| compound | method | remark | ΔEf (vs. H2O(g), PH3(g), H2(g)) [eV] |
|---|---|---|---|
| adsorbed PO on Al-terminated θ-CuAl2(001) | rev-vdW-DF2 | this method missed its lab check | -1.85 |